Calculated properties

transition state of the gas-phase reaction RuO4 + Si(NH2)4 → RuO3(NHSi(NH2)3)(OH), singlet path; second reactant: a molecular model of an amino group; surface modeled: silicon nitride; ωB97X-D3(BJ) (remark: spin-contaminated); absolute value of the imaginary frequency 1438 cm-1; overall charge on the first reactant's atoms by Hirshfeld (stockholder) partitioning -0.06 e; magnitude of the net spin population on the first reactant's atoms 0.15
S replacing N at the 180° (112̄0) DW in wurtzite-phase AlN, armchair inversion domain boundary, supercell charge +1, wall cross-section 107 Å² per defect, wall advancing without bending; PBEsol on r2SCAN+rVV10 geometries (remark: not checked against measurements; uncorrected for its images' field, which can attract the wall); domain-wall step barrier through the defect, easier direction 1.830 eV; energy barrier for the DW to step through the point defect, hard direction of motion 1.831 eV; largest overall uphill energy for the domain wall to get past the defect, easier of the two directions 2.132 eV; overall migration barrier of the domain wall past the defect in the harder direction 2.132 eV
Mo₂C [Pbcn], hydrogen in an interstitial position, in equilibrium with H₂ at 1 bar, compound phases excluded; PBEsol on rescaled r2SCAN geometries (remark: not checked against measurements); log₁₀ c_eq (dissolved H atoms per host atom, T = 100 °C) -2.8; log₁₀ c_eq (dissolved H atoms per host atom, T = 400 °C) -3.2; log₁₀ c_eq (dissolved H atoms per host atom, T = 800 °C) -3.3
N₂ on dried a-SiO₂, free OH density 1.4 × 10¹⁴ cm⁻², with strained, exposed Si, molecular adsorption, coverage 0.69 nm⁻²; ωB97M-V//r2SCAN+rVV10 (remark: the same calculation in r2SCAN+rVV10 missed its lab check; one small patch, and a learned potential made the glass; the surface is metastable, as it has a lower form); adsorption energy (negative if bound) -0.21 eV
free-standing (001) slab of tetragonal (P42/nmc) HfO₂ with 12 cation layers, clean slab, indexed to a 3.6 × 3.6 × 5.2 Å bulk cell; one-shot HSE06 on r2SCAN+rVV10 orbitals and geometries (remark: this method missed its lab check; the k-mesh can miss a band edge); average bulk-referenced IP of the two surfaces 9.11 eV
bare Si0.5Ge0.5(100), with buckled dimers (p(2×2)), Si atom (in Cl2HSi; bonded to H and 2 Cl, and to Ge of the surface) of reacted SiHCl3 (split into Cl2HSi (on Ge) and Cl (on Si)), coverage 0.82 per nm²; r2SCAN on r2SCAN+rVV10 geometries (remark: one random arrangement of the alloy; other products may be lower); initial-state Bader charge of Si (no core hole) 2.13 e; final-state partial charge on Si from Bader analysis, including the charge of the core hole 1.42 e; core-hole-induced increase in the adsorbate's Bader electron count (overestimates CT) 0.69
gas-phase dissociative ionization e⁻ + Zn(NMe2) → Zn⁺ + NMe2 + 2 e⁻; PBE0-D3(BJ)//ωB97X-D3(BJ) (remark: not checked against measurements); thermochemical reaction threshold ΔE(0 K) 9.66 eV
ZnInGaO₄ [R3m], antimony dopant on a zinc site, ordered approximant, net defect charge +1 e; r2SCAN + T-matrix (remark: not checked against measurements; the defect's scattering is probably a little low; a weak resonance can come from the cell's size; the real, disordered material conducts heat much less well); phonon-scattering resonance frequency f_res 1.3 THz
bare TiN(100), reaction [C2H5S]* + Ru(tmm)(CO)3 → [C2H5S]Ru(tmm)(CO)2* + CO (Ru(tmm)(CO)3 = tricarbonyl(trimethylenemethane)ruthenium) at a full inhibitor layer of ethanethiol (bound by EtSH → C2H5S* + ½ H2; 5.0 per nm²), 1.78 nm² cell, gas at 10 Pa; transition-state theory on rev-vdW-DF2//r2SCAN+rVV10 (remark: not checked against measurements; an unconfirmed saddle; its electronic state is in doubt; other bonds change too; with estimated vibrations); Arrhenius activation energy E_a with the adsorbed state as initial state, T = 250 °C 2.15 eV; base-10 logarithm of the unimolecular rate constant from the adsorbed state in s⁻¹ at 250 °C -9.4
dissociation of adsorbed SiHCl₃ into adsorbed SiHCl₂ and Cl on Rh(111); rev-vdW-DF2 (remark: this method missed its lab check; it probably has a faster way to split); activation barrier relative to the adsorbed reactant 0.29 eV; transition-state energy referenced to the vapour-phase reactant -0.25 eV
Al₂O₃ [R3̄c], corundum phase, [101̄0] compression, transverse and shear stresses relaxed; PBEsol (remark: past the first instability in r2SCAN); true compressive stress at 20% compression 125.5 GPa; true compressive stress at 22% compression 145.2 GPa; true compressive stress at 24% compression 167.4 GPa; true compressive stress at 25% compression 176.3 GPa
SiH2(NEt2)2 adsorbed on amorphous Si3N4 with 4.3 NH2 and 4.3 NH per nm², molecular adsorption, coverage 0.43 nm⁻²; rev-vdW-DF2//r2SCAN+rVV10 (remark: not checked against measurements; one small patch, and a learned potential made the glass; the surface is metastable, as it has a lower form); adsorption energy (negative if bound) -0.80 eV
bare W(110), N atom (in C5H15N2Si; bonded to 2 C and Si, and to W of the surface) of reacted SiMe2(NMe2)2 (split into C5H15N2Si (on W) and CH3 (on W)), coverage 0.88 per nm²; r2SCAN ΔSCF on r2SCAN+rVV10 geometries (remark: not checked against measurements; other products may be lower); N 1s CLS (reference: N bonded to 2 C and Si in gaseous BDMADMS, adsorbate-free surface WF added) 0.23 eV; initial-state part of the N 1s shift (relative to N bonded to 2 C and Si in gaseous SiMe2(NMe2)2, after adding the adsorbate-free surface's work function) 2.75 eV; final-state (screening) part of the N 1s shift (relative to N bonded to 2 C and Si in gaseous SiMe2(NMe2)2, after adding the adsorbate-free surface's work function) -2.52 eV
Al vacancy on Al-terminated L12 Al3Sc(110), without reconstruction, thermodynamically most stable termination; r2SCAN (remark: not checked against measurements); Vineyard prefactor for hopping across [001] 10 THz; magnitude of the imaginary phonon frequency at the diffusion saddle point, across [001] 4.3 THz
Ta₅B₆ [Cmmm]; r2SCAN+rVV10//rev-vdW-DF2 (remark: not checked against measurements); Gibbs energy of formation, harmonic approximation, 200 °C -0.854 eV per atom; Gibbs energy of formation, harmonic approximation, 300 °C -0.851 eV per atom; Gibbs energy of formation, harmonic approximation, 400 °C -0.847 eV per atom
CH3NC(CH3)NC adsorbed on Cu(111); rev-vdW-DF2 (remark: this method missed its lab check); ΔE_f (vs. CH₄(g), NH₃(g), H₂(g)) 5.67 eV
CH₃C(CH₂)C(CH₃)CH₂O/Ru(101̄5); optB88-vdW//rev-vdW-DF2 (remark: the same calculation in rev-vdW-DF2 missed its lab check); ΔE_f (vs. CH₄(g), H₂O(g), H₂(g)) 3.03 eV
amorphous In-Ga-Zn oxide (In:Ga:Zn = 2:3:1), Zn atom (neighbours O at 1.94, 1.94 and 1.98 Å; H at 1.62 Å; nearest metal Zn at 2.88 Å; 1.62 Å from the defect) at interstitial H (charge -1; as H on metal; nearest metals Zn at 1.6 Å, Ga at 1.9 Å, Zn at 2.3 Å, Ga at 2.8 Å and Ga at 3.0 Å); r2SCAN (remark: such values missed their lab check; a learned potential made the glass; usually not the lowest form at this charge; the sign means little, as η is near 1); ⁶⁷Zn NMR quadrupolar coupling parameter C_Q -7.8 MHz; quadrupole asymmetry parameter η 0.99
adsorbate-free Ir(111), O atom (bonded to H and C) of intact adsorbed HCOOH, at a coverage of 0.98/nm²; RPBE ΔSCF on r2SCAN+rVV10 geometries (remark: not checked against measurements); XPS chemical shift of O 1s vs. O bonded to H and C in the free HCOOH molecule, corrected by adding the adsorbate-free surface's work function -2.14 eV
two-atom system of uncharged C and N in free space, head-on approach along the lowest potential curve found, at the stated c.m. energy; scalar-relativistic r2SCAN (remark: not checked against measurements); minimum interatomic separation R_min in a collision at 1 eV 0.879 Å; minimum interatomic separation R_min in a collision at 3 eV 0.857 Å; minimum interatomic separation R_min in a collision at 10 eV 0.800 Å; minimum interatomic separation R_min in a collision at 30 eV 0.701 Å; minimum interatomic separation R_min in a collision at 100 eV 0.542 Å; minimum interatomic separation R_min in a collision at 300 eV 0.3576 Å
wurtzite AlN with 8.33% Mg and 8.33% Hf on the cation sublattice, (0001) film, ε_xx = ε_yy = +1%, single SQS cell (Al₄₀Mg₄Hf₄N₄₈); r2SCAN+rVV10 (remark: not checked against measurements); longitudinal acoustic velocity along c (open circuit) 8.96 km/s
face-centered cubic Al, substitutional gallium impurity; PBEsol (remark: this method missed its lab check); defect relaxation volume 0.7 Å³; strain derivative of the formation energy under tensile biaxial strain in the (111) plane -4 meV/%; strain coefficient of the formation energy for uniaxial stress along [100], tension positive -1 meV/%
F at the Σ11 (332)[1-10] symmetric tilt grain boundary in bcc Mo, one solute atom per 0.93 nm²; RPBE (remark: only its sign in r2SCAN was checked against measurements); Rice-Wang ΔW_sep per solute, most favorable free-surface site on either side of the fracture (< 0 embrittling) -3.54 eV
GaN (P63mc) with O on 6.25% of the N sites (2.7×10²¹ cm⁻³), periodic array of neutral dopants, at the undoped r2SCAN lattice, no spin-orbit coupling; LAK on r2SCAN geometries (remark: the same calculation in HSE06 missed its lab check; the Fermi level is uncertain); Fermi energy referenced to the VBM 4.154 eV; doping-induced increase in optical bandgap 1.770 eV
beta-SiC, interstitial silicon, 3C polytype, charge +1, spin 1/2, about Cs symmetry, nucleus: Si with 4 C at 1.80 to 1.93 Å and 1 Si at 2.32 Å, 2.32 Å from the atom with the most spin; PBEsol on HSE06 geometries (remark: this charge is never the stable one; the state is in doubt); spin density integrated over the atom's Voronoi cell 0.022 electrons
two-atom system of uncharged Mg and Ru in free space, lowest-energy spin-unrestricted solution found; scalar-relativistic r2SCAN; ⟨S²⟩ value at R = 0.2 Å 2.00; ⟨S²⟩ value at R = 0.25 Å 2.00; ⟨S²⟩ value at R = 0.3 Å 2.00; ⟨S²⟩ value at R = 0.35 Å 0.00; ⟨S²⟩ value at R = 0.4 Å 0.00; ⟨S²⟩ value at R = 0.45 Å 0.00
Si-I, substitutional zinc impurity, defect conc. 1E20/cm³, zero charge, 2 unpaired e⁻; r2SCAN + T-matrix and Boltzmann transport (remark: this method missed its lab check; leaves out scattering by the defect's spin or reorientation; rough, as its electronic state depends on the k-points; sensitive to a small gap between the defect's levels); relative lowering of the 300 K lattice thermal conductivity 57 %; increase in inverse thermal conductivity at room temperature 8.2 m K/kW
adsorbate-free (111) surface of CoSi₂ with Si/Co/Si as its top three atomic layers, intact adsorbed COS, at a coverage of 0.91/nm²; r2SCAN on r2SCAN+rVV10 geometries (remark: at best metastable, as a reacted form is lower); Φ (with adsorbate) 5.20 eV
Ga-doped tetragonal (P42/nmc) ZrO₂ with Ga on 6.25% of cation sites and compensating vacancies on 1.56% of O sites, on a (001) polar-phase template at -3% epitaxial strain, in its own energetically favored orientation, one Zr₃₀Ga₂O₆₃ quasirandom configuration; r2SCAN+rVV10; average Born effective charge of Ga 3.33 e; average Born effective charge of Zr 5.39 e; average Born effective charge of O -2.67 e
amorphous In-Ga-Zn oxide (In:Ga:Zn = 4:2:3), Ga atom (bonded to 5 O at 1.83 to 2.17 Å), defect-free, quenched sample 2; r2SCAN (remark: such values missed their lab check; a learned potential made the glass); ⁷¹Ga C_Q 14.5 MHz; quadrupole asymmetry parameter η 0.65
unsupported 6-cation-layer ZrO₂ (100) slab cleaved from the antipolar Pbca phase, Miller indices referred to a 10.1 × 5.3 × 5.1 Å cell, 1 NH₃ adsorbed per 27 Å² surface cell on each side; r2SCAN on r2SCAN+rVV10 geometries (remark: not checked against measurements; sensitive to the arrangement of H); abs. face-to-face vacuum-level offset 0.01 eV
W native oxide, modeled as a-WO₃ with 4.1 OH/nm², bis(cyclopentadienyl)ruthenium adsorbed, 1.46 nm² periodic slab model; transition-state theory on HSE06-D3(BJ)//r2SCAN+rVV10 (remark: not checked against measurements; one patch of a glass that a learned potential made); Arrhenius parameter E_a of molecular desorption at 250 °C 0.77 eV; log10 k_des (k_des in s⁻¹) for desorption of the intact molecule at 150 °C 7.7; log10 k_des (k_des in s⁻¹) for desorption of the intact molecule at 250 °C 9.5; log10 k_des (k_des in s⁻¹) for desorption of the intact molecule at 350 °C 10.6; log10 k_des (k_des in s⁻¹) for desorption of the intact molecule at 450 °C 11.5